formula  symmetry  system  functional  remark  isotropic ³⁹K hyperfine coupling a [MHz]  axial ³⁹K hyperfine coupling b (A∥ = a + 2b) [MHz]
wurtzite ZnO  P63mc  K on Zn's site, charge 0, spin 1/2, about Cs symmetry, nucleus: K with 5 O at 2.39 to 3.16 Å, part of the defect, 2.39 Å from the atom with the most spin  DD-PBE0 on HSE06 geometries  the isotropic part lacks core polarization  4.76  4.36